Simulation summary

1. orthorhombic Gd2TiO5, (210)-oriented surface: r2SCAN E_vac − E_VBM 6.41 eV
2. paracostibite (CoSbS), (001)-oriented surface, spin polarization neglected: r²SCAN+rVV10 E_vac − E_VBM 5.33 eV